Computed values

Q: What does r²SCAN+rVV10 give for V_O near the SiO2/Si(001) interface, model 2 (1.4 Å into the Si from interface 1, total charge 0, reaction: Si-Si + HF → Si-F + H-Si) (remark: one path at one site in one model; may include a change elsewhere in the stack; not checked against measurements)?
A: The activation barrier in the forward direction is 1.49 eV, the activation energy for the reverse reaction, Ea,r is 1.91 eV and the energy difference between final and initial states, E_f − Ei is -0.43 eV.

Task: estimate the RPBE//r²SCAN+rVV10 result for the reaction OH(surface) + 1/2 F2(g) → F(surface) + 1/2 O2(g) + 1/2 H2(g) on AlN(10-10), with one OH on each top Al and one H on each top N, after replacing 2.2 OH per nm² by F (A = 0.93 nm² per surface cell) (remark: not checked against measurements; the starting surface has a lower form).
Answer: average reaction energy from zero to this coverage -0.86 eV

Task: estimate the harmonic transition-state theory on r²SCAN+rVV10//rev-vdW-DF2 result for the H-transfer step from adsorbed CH2CHCHC to the Ni(111) surface, CH2CHCHC* → CHCHCHC* + H* (remark: the same calculation in rev-vdW-DF2 missed its lab check on barriers).
Answer: log10(kf/s⁻¹) at 200 °C 7.6, log10(kf/s⁻¹) at 300 °C 8.6, log10(kf/s⁻¹) at 400 °C 9.2 and log10 of the reverse rate constant in s⁻¹ at 300 °C, per site at unit coverages 7.2

Q: What does r²SCAN+rVV10 give for the reaction Ti(CH3COO)* + CH3COOH(g) → Ti(CH3COO)2* + H* (on O) at a top Ti atom (originally bonded to 5 O) on pristine rutile TiO2(110) (A = 1.15 nm² per surface cell) (remark: not checked against measurements; a state may be metastable; sensitive to the slab's thickness)?
A: The ΔE of ligand uptake is -0.87 eV.

Q: What does r²SCAN+rVV10 give for wz-AlN with In on 8.33% of all cation sites, ordered into alternate cation layers along c (relaxed lattice, Al44In4N48 simulation cell, single ferroelectric domain) (remark: this method missed its lab check)?
A: The 33 component of the piezoelectric strain tensor d is 5.0 pm/V, the 31 component of the piezoelectric strain tensor d is -2.2 pm/V, the 15 component of the piezoelectric strain tensor d is -3.0 pm/V and the film piezoelectric modulus d33,f under substrate clamping, along c is 3.80 pm/V.

Q: What does r²SCAN+rVV10 give for the reaction O-H* + Ir(EtCp)(cod) → O-Ir(cod)* + EtCpH (first ligand exchange; cod = 1,5-cyclooctadiene) on α-cristobalite SiO2(101) with 4.9 Q3 silanols (single Si-OH) per nm² (lateral cell area of 1.63 nm²)?
A: The interatomic distance of the newly created Ir-O bond in the reaction product is 1.99 angstrom.

Q: What does HSE06 give for B migration by the vacancy mechanism in zinc-blende GaAs in F-43m (path: the lowest for long-range travel, on Ga's site, paired with a vacancy of Ga, charge -3)?
A: The E_mig is 3.07 eV.

Q: What does HSE06-D3(BJ)//r²SCAN+rVV10 give for the reaction La* + F* + SiCl4(g) → LaCl* + SiFCl3(g) at a top La atom (originally bonded to 9 F) on LaF3(0001) surface (A = 1.33 nm² per surface cell) (remark: not checked against measurements)?
A: The ΔE of ligand uptake is -0.73 eV.

Task: estimate the r²SCAN+rVV10 result for a neutral Ga atom on Si's site in clean Si(001)-2×1, with its top layer of Sb (2.36 nm² cell) (remark: includes a rearrangement of the surface).
Answer: mean length of the Ga atom's bonds to the host (in the third atomic layer (under a dimer row)) 2.38 Å

Q: What does ωB97M-V//ωB97X-D3(BJ) give for gaseous Hf(MeCp)(NMe2)2 (name: bis(dimethylamido)(methylcyclopentadienyl)hafnium) (remark: more diffuse functions might bind the anion more)?
A: The Hf 5d contribution to the orbital occupied by the extra electron at the optimized anion geometry is 55 %, the Hf 6s contribution to the orbital occupied by the extra electron at the optimized anion geometry is 22 %, the C 2p contribution to the orbital occupied by the extra electron at the optimized anion geometry is 14 %, the fraction of the relaxed anion's excess-electron orbital outside the occupied free-atom shells is 5 % and the √⟨r²⟩ of the excess-electron orbital at the anion's equilibrium structure is 2.4 angstrom.

Q: What does rev-vdW-DF2 give for CH3CH2C on Ru(10-15)?
A: The d(C_ads–Ru_surf), shortest is 2.15 angstrom, the longest carbon-carbon bond length in the adsorbate is 1.53 angstrom and the longest intra-adsorbate C-H bond length is 1.12 angstrom.

Q: What does ωB97X-D3(BJ) give for gaseous LuBr⁺ (doublet, cation of: lutetium monobromide)?
A: The lutetium–bromine distance is 2.414 angstrom.

Q: What does PBE0-D3(BJ)//ωB97X-D3(BJ) give for gaseous Ti(CF3)(OMe)3 (name: trimethoxo(trifluoromethyl)titanium) (remark: not checked against measurements)?
A: The ionisation energy (vertical) is 9.80 eV, the IP_ad is 8.64 eV, the EA_vert is -0.02 eV, the EA_ad is 1.00 eV and the vertical photodetachment energy of the anion is 1.88 eV.

Q: What does transition-state theory on r²SCAN+rVV10 give for the etch step *AgF + *F → AgF2(g) (the Ag is an adatom, and takes F from the terrace) on Ag(111) with 3.5 F per nm² on its terrace (1.15 nm² cell) (remark: not checked against measurements; a lower path may exist; the products lie above the transition state)?
A: The log10 of the rate constant for crossing the barrier (in s⁻¹) at 25 °C is 10.8, the log10 of the rate constant for crossing the barrier (in s⁻¹) at 250 °C is 11.5 and the log10 of the rate constant for crossing the barrier (in s⁻¹) at 600 °C is 12.0.

Task: estimate the B3LYP-D4/C-PCM result for the first intermediate in the aqueous oxidation of the Ge-Si bond of Ge(OSiH3)3-SiH3 (a cluster model of SiGe under its native oxide) by H2O2 (3 further explicit waters, etchant at 1 mol/L, multistep oxidation; at this point: with the bond whole).
Answer: germanium–silicon separation along the bond to the leaving group 2.435 angstrom

Q: What does r²SCAN+rVV10 give for the reaction N-H* + Hf(NMe2)4 → N-Hf(NMe2)3* + HNMe2 (Hf(NMe2)4 = tetrakis(dimethylamido)hafnium) at a full inhibitor layer of acetic acid (bound by AcOH + NH2* → C2H3O2* + NH3; 4.3 per nm²) on amorphous Si3N4 with 4.3 NH2 and 4.3 NH per nm² (1.16 nm² cell) (remark: not checked against measurements; its edge-sharing tetrahedra may be unusually reactive; one patch of a glass that a learned potential made; the slab has a lower form)?
A: The transition-state energy relative to the separated reactants is 0.44 eV, the activation barrier from the adsorbed state is 1.31 eV, the TS energy on the inhibited surface relative to that on the uninhibited surface, each at its best site is 1.35 eV, the reaction energy with the products still adsorbed, referenced to the separated reactants is -0.04 eV and the reaction energy to the fully separated products, referenced to the separated reactants is -0.22 eV.

Q: What does HISS give for interstitial H at the interfaces of Si3N4 on both polar surfaces of Al0.25Ga0.75N (3.6 Å into the Al0.25Ga0.75N from interface 1, the metal face, (0001), of Al0.25Ga0.75N against Si3N4, bonded to 1 N at charge +1, bonded to 1 Al + 2 Ga at charge -1) (remark: one site in one model; the H stays a proton, with its electrons on the stack's own atoms; its depth differs with its charge; the same calculation in HSE06 missed its lab check)?
A: The spacing of the (q/q−1) and (q+1/q) charge transition levels, U_eff = ε(q/q−1) − ε(q+1/q), at q = 0 is -0.96 eV.

Task: estimate the LAK on r²SCAN geometries result for a Zn atom (bonded to 4 O at 1.86 to 2.04 Å) in amorphous In-Ga-Zn oxide (In:Ga:Zn = 1:3:6) (defect-free, quenched sample 3) (remark: such values missed their lab check; a learned potential made the glass; the sign means little, as η is near 1).
Answer: ⁶⁷Zn quadrupole coupling C_Q (eQV_zz/h) 19.8 MHz

Q: What does rev-vdW-DF2 give for SiI3OC(CH3)(CHC(CH3)(O))(ads) → acac(ads) + SiI3(ads) on CoSi(100) (Co/Si-terminated) (acac: acetylacetonate) (remark: this method missed its lab check; only an estimate, as no saddle converged; further bonds break past the saddle)?
A: The transition-state energy referenced to the vapor-phase reactant is -2.16 eV.

Q: What does ωB97M-V/SMD//B3LYP-D4 give for the aqueous oxidation of the Si-H bond of Si(SiH3)3-H (a cluster model of silicon) by H2O2 with NH3 (+3 explicit H2O, [preassociated etchant] = 1 M, stepwise oxidation) (remark: this method missed its lab check)?
A: The G(reactant complex) − G(separated reactants) at 25 °C is 33.1 kJ/mol, the activation free energy from the separated reactants to the first transition state (Si–O bond formation) at 25 °C is 68.6 kJ/mol, the ΔG of the adduct intermediate with respect to the separate reactants at 25 °C is 57.3 kJ/mol and the free energy of the product complex with respect to the isolated reactants at 25 °C is -376.2 kJ/mol.

Task: estimate the harmonic transition-state theory on r²SCAN+rVV10//rev-vdW-DF2 result for the H-transfer step from adsorbed (CH3)3CN to the Mo(111) surface, (CH3)3CN* → CH3C(CH2)(CH3)N* + H* (remark: the same calculation in rev-vdW-DF2 missed its lab check on barriers).
Answer: log10(kf/s⁻¹) at 200 °C 7.2, log10(kf/s⁻¹) at 300 °C 8.1, log10(kf/s⁻¹) at 400 °C 8.7 and log10 of the reverse rate constant in s⁻¹ at 300 °C, per site at unit coverages 4.4

Task: estimate the optB88-vdW//rev-vdW-DF2 result for an adlayer of atomic C on Si-terminated Mo3Si(110) (1.35 nm² cell) (remark: not checked against measurements; the surface itself rearranges; lies above a mixture of thinner and denser layers in rev-vdW-DF2).
Answer: average formation energy per adsorbate at a coverage of 5.9 nm⁻², relative to gas-phase CH4 and H2 2.29 eV and average formation energy per adsorbate at a coverage of 11.8 nm⁻², relative to gas-phase CH4 and H2 2.10 eV

Task: estimate the PBEsol result for Hf hopping between interstitial positions in monoclinic zirconium(IV) oxide (path: the lowest for long-range travel along one line, charge +4) (remark: a rival form or path lies close; not checked against measurements).
Answer: lowest principal value of the elastic dipole difference, saddle point minus orientation-averaged ground state (positive = expansive) -4.8 eV, second-largest eigenvalue of the migration dipole tensor P_sad − ⟨Pgs⟩, ground state averaged over its orientations, positive sign for dilation 10.1 eV and largest principal value of the saddle-point elastic dipole tensor relative to the orientationally averaged ground-state dipole tensor (positive for lattice expansion) 18.3 eV

Task: estimate the harmonic transition-state theory on optB88-vdW//rev-vdW-DF2 result for CH3C(C)CH* → CH3CC* + CH* on W(110) (remark: the same calculation in rev-vdW-DF2 missed its lab check on barriers).
Answer: log10(kf/s⁻¹) at 200 °C 8.4, log10(kf/s⁻¹) at 300 °C 9.1, log10(kf/s⁻¹) at 400 °C 9.7 and log10 of the reverse rate constant in s⁻¹ at 300 °C, per site at unit coverages -1.7

Task: estimate the PBE0-D3(BJ)/SMD//B3LYP-D4 result for the reaction GeH2(GeH3)-GeH3 + OH⁻ (Ge-Ge cleavage, aqueous, Ge cluster model) (3 additional explicit water molecules, 1 M etchant, direct pathway without adduct formation) (remark: this method missed its lab check; ωB97M-V's barriers for Ge and SiGe are far above those from measured etch rates).
Answer: maximum Gibbs energy rise from the reactants or any minimum to a later transition state at 25 °C 107.4 kJ/mol and lg(k/s⁻¹) per bond from Eyring theory at 25 °C and c(etchant) = 1 mol/L -6.0

Task: estimate the ωB97M-V//ωB97X-D3(BJ) result for gaseous MoBr2(CO)4 (name: dibromotetracarbonylmolybdenum) (remark: not checked against measurements).
Answer: ionisation energy (vertical) 8.19 eV, IP_ad 7.99 eV, EA_vert 2.37 eV, EA_ad 3.01 eV and vertical photodetachment energy of the anion 3.85 eV

Q: What does HISS give for a-Al2O3/a-InGaZn4O7 interface with a nearby oxygen vacancy (distance to interface 2 = 2.6 Å, in a-InGaZn4O7, In coordination number 3) (remark: one site in one model; not converged with the cell's size; a lower structure may be missing; the same calculation in HSE06 missed its lab check)?
A: The spacing of the (q/q−1) and (q+1/q) charge transition levels, U_eff = ε(q/q−1) − ε(q+1/q), at q = +1 is -0.14 eV.

Task: estimate the ωB97M-V//r²SCAN+rVV10 result for the reaction Si-H* + HfCp2Cl2 → Si-Hf(C5H5)Cl2* + CpH (HfCp2Cl2 = dichlorobis(cyclopentadienyl)hafnium) on Si(100)-(2×1):H with one H per dimer atom (slab cell with a surface area of 1.18 nm²) (remark: not checked against measurements).
Answer: reaction energy with the products still adsorbed, referenced to the separated reactants 0.74 eV, reaction energy to the fully separated products, referenced to the separated reactants 0.90 eV and byproduct desorption energy, E_des 0.16 eV

Task: estimate the transition-state theory on r²SCAN+rVV10 result for the reaction RuO4 → RuO3* + O* at a full inhibitor layer of butanethiol (bound by BuSH → C4H9S* + ½ H2; 6.1 per nm²) on bare Cu(111) (1.48 nm² cell, gas at 10 Pa) (remark: not checked against measurements; from a constrained structure, not a true saddle; includes a rearrangement of the surface; the adsorbed precursor is ionized, so this holds only at about one per cell; the inhibitors move aside, over an unknown barrier; the top may be a constrained point on the way into the layer; with estimated vibrations).
Answer: Ea(from adsorbed state, 250 °C) in the Arrhenius rate law 1.15 eV, log10(ν / s⁻¹) of the reaction out of the adsorbed state at 250 °C 12.6 and log10 k_fwd (k_fwd in s⁻¹, adsorbed reactant) at 250 °C 1.5

Task: estimate the r2SCAN result for a defect pair of a lattice vacancy and a substitutional Ag impurity in fcc iridium (lowest-energy state along the hop path) (remark: the same calculation in PBEsol missed its lab check).
Answer: lowest principal elastic dipole moment (positive sign: defect expands the lattice) -8.4 eV, intermediate principal elastic dipole component (sign convention: positive = expansive) -6.4 eV and maximum eigenvalue of the elastic dipole tensor Pij (positive = expansive) -5.2 eV

Task: estimate the HSE06 result for B hopping between interstitial positions in hafnium zirconate in Pc (an ordered alloy, path: the lowest for long-range travel along one line, charge +3) (remark: a rival form or path lies close; not checked against measurements).
Answer: volume of migration, defined as +∂Em/∂p -1.1 Å³, rate of change of the diffusion barrier with equibiaxial tensile strain in the (001) plane -15 meV/% and strain derivative of the migration barrier for uniaxial stress along [100] (tensile strain positive) 4 meV/%

Task: estimate the HSE06-D3(BJ)//r²SCAN+rVV10 result for the reaction Ga* + 3 F* + HBr(g) → Ga vacancy + GaF2Br(g) + HF(g) at a top Ga atom (originally bonded to 3 F and 2 O) on fluorinated beta-Ga2O3(010), 11.6 F/nm² (A = 1.37 nm² per surface cell) (remark: r2SCAN+rVV10 missed its lab check on which materials etch; the surface is metastable, as it has a lower form).
Answer: overall reaction energy per atom removed 3.72 eV